DFT results

tungsten (space group No. 223), interstitial C, most stable position, C coordination: 5 W / r²SCAN / shortest C-W interatomic distance: 1.96 angstrom / C offset from the nearest ideal W position: 1.61 angstrom